Yttrium diffusion via vacancies in orthorhombic NiSi in Pnma (on Ni's site, paired with a vacancy of Ni, axes b < a < c) was studied in optB86b-vdW on r2SCAN geometries (remark: not checked against measurements; the host rearranges differently round the pair and the lone vacancy), where its vacancy–solute binding energy, positive for attraction equals 1.68 eV.
Within rev-vdW-DF2//PBE0-D3(BJ), the gas-phase reaction PtCl2 → PtCl + Cl (remark: not checked against measurements; spin-orbit coupling is treated only roughly) is found to have a molar enthalpy of reaction at 298 K of 370.1 kJ/mol.
An ordered monolayer of the amine C10H6F17N (R-NH2 → RNH2*, R = 1H,1H,2H,2H-perfluorodecyl) on bare α-Al2O3(0001) (3.41 molecules per nm², 2 per cell) was studied in r2SCAN+rVV10 on rev-vdW-DF2 geometries (remark: this kind of calculation missed its lab check; such changes were mostly too negative), where its change in work function after coating, taken as the vacuum-level step with band bending neglected equals -1.06 eV.
the reaction Ti(CH3CH(CH3)O)2(NH)* → Ti(CH3CH(CH3)OH)(CH3CH(CH3)O)N* on N/Ti-terminated TiN(100) was studied in rev-vdW-DF2 (remark: this method puts whole depositions too far uphill), where its energy of reaction with all species adsorbed separately equals 1.60 eV.
Within r2SCAN+rVV10, wurtzite GaN doped with 8.33% La on the cation sites ((0001) film at -3% biaxial strain, one quasi-random Ga44La4N48 cell, single domain) (remark: not checked against measurements) is found to have a C11 of 338 GPa, a C12 of 169 GPa, a C13 of 122 GPa, a C33 of 381 GPa and a C44 of 71 GPa.
A freestanding 3 nm (100) film of cubic Mo in Im-3m (19 atomic layers, 300 K, current along [001]) was studied in PBEsol on rescaled r2SCAN geometries (remark: not checked against measurements), where its ballistic conductance per width G/W at -0.2 eV relative to the Fermi level equals 34.4 G₀/nm, its ballistic conductance per width G/W at -0.1 eV relative to the Fermi level equals 31.6 G₀/nm, its ballistic conductance per width G/W at +0.1 eV relative to the Fermi level equals 32.4 G₀/nm and its ballistic conductance per width G/W at +0.2 eV relative to the Fermi level equals 36.9 G₀/nm.
the CF3⁺ + CH2 + 2e⁻ channel in electron ionization of gas-phase CF3CH2 (parent molecule: 2,2,2-trifluoroethyl radical) was studied in B2GP-PLYP-D3(BJ)//ωB97X-D3(BJ) (remark: not checked against measurements), where its 0 K thermochemical threshold energy equals 13.58 eV.
L12 YPt3 (r2SCAN structure) was studied in HSE06 hybrid DFT, where its Fermi velocity averaged over the Fermi surface equals 6.92 ×10⁵ m/s.
Within HSE06 on r2SCAN+rVV10 geometries, P21/c HfO2 with 3.12% of the cations replaced by Ca, charge-balanced by O vacancies at 1.56% site concentration (clamped to the polar phase's (001) plane at -2% biaxial strain, in its own lowest orientation, one quasi-random Hf31CaO63 cell) (remark: not checked against measurements) is found to have a calculated band-gap energy (counting any defect levels) of 5.4 eV.
Within optB88-vdW//r2SCAN+rVV10, the reaction Ru(tmm)(CO)3 → Ru(tmm)(CO)2* + CO (Ru(tmm)(CO)3 = tricarbonyl(trimethylenemethane)ruthenium) at a full inhibitor layer of (dimethylamino)trimethylsilane (bound by SiMe3(NMe2) + H* → SiC3H9* + C2H7N; 2.0 per nm²) on β-Si3N4(0001) with 6.0 OH and 6.0 NH per nm² (1.50 nm² cell) (remark: not checked against measurements; the slab has a lower form) is found to have a reaction energy to the adsorbed products, relative to the separated reactants of 2.00 eV and a reaction energy to the fully separated products, referenced to the separated reactants of 2.01 eV.
Ti(C5H5)Cl3(ad) + AlI2(ad) → Ti(C5H5)Cl2(ad) + AlClI2(ad) on Al3Ti(110) (Al-terminated) was studied in optB88-vdW//rev-vdW-DF2 (remark: the same calculation in rev-vdW-DF2 missed its lab check; the program warned about an electronic state; the path may rise further; only an estimate, as no saddle converged), where its E_a relative to separately adsorbed reactants equals 0.11 eV.
Shear displacement of 1/3[1-100] across the (0001) slip plane in hexagonal ZnO in P63mc (in the glide set, with 10×10²⁰ free electrons per cm³) was studied in PBEsol on r2SCAN geometries (remark: not checked against measurements), where its γ_usf with in-plane atomic positions held fixed and relaxation along the plane normal equals 948 mJ/m² and its generalized stacking fault energy (GSFE) at the end of the slip path, relaxed only normal to the fault plane equals 44.4 mJ/m².